Formula; Space group; System; Functional; Calculated largest energy gap near the Fermi level [eV]; Calculated E_LUMO − E_HOMO [eV]; measured
GeBi2Te4; R-3m; S substituting for Te (3-fold site), 1 in 16; vdW-DF3-opt1; 0.545; 0.545; undoped GeBi2Te4 (trigonal, R-3m): band gap 0.19 eV